DFT results

## CdZnSc4O8 (space group F-43m), keeping the CdZnIn4O8 lattice
optB88-vdW results
remark: doubtful
hole mass (harmonic mean over directions): 0.944 m_e

## ordered Cd0.5Zn0.5S (space group P3m1), ε_[0001] = +2%, uniaxial
PBEsol results
hole mass (harmonic mean over directions): 0.432 m_e
energy relative to the unstrained cell: 2.570 meV/atom
uniaxial stress, positive in tension: 1.996 GPa

## Hf3GeO8 (space group Cmmm)
r2SCAN results
remark: doubtful
hole mass (harmonic mean over directions): 0.863 m_e

## BiPTa2O4S4, 2D form
LAK results
hole mass (harmonic mean over directions): 3.256 m_e

## Sr2HfTiO6 (space group Amm2)
r2SCAN results
remark: doubtful
hole mass (harmonic mean over directions): 1.348 m_e

## ordered In1.5Al0.5O3 (space group R3)
r2SCAN results
remark: doubtful
hole mass (harmonic mean over directions): 1.711 m_e

## ordered Sn0.25Si0.75O2 (space group C2)
PBEsol results
remark: doubtful
hole mass (harmonic mean over directions): 3.944 m_e

## defect chalcopyrite zinc thiogallate (space group I-4), (001) plane strained biaxially by -2%
PBE results
hole mass (harmonic mean over directions): 0.440 m_e
energy relative to the unstrained cell: 3.912 meV/atom
mean in-plane stress, positive in tension: -1.443 GPa